{"compound": "ligand-exchange pathway from BBr2CH3 + Al(CH3)3 to BBr(CH3)2 + Al(CH3)2Br in the gas phase", "method": "ωB97X-D3(BJ)", "length of the newly formed B–C bond in the first product [Å]": 1.56, "MBO of the newly formed B–C bond in product 1": 1.21, "Hirshfeld atomic charge of boron in product 1 [e]": 0.18, "new Al–Br bond length in the second product [Å]": 2.27, "second-product Mayer bond order for the newly created Al–Br bond": 1.12, "partial atomic charge of aluminum in the second product (Hirshfeld method) [e]": 0.55}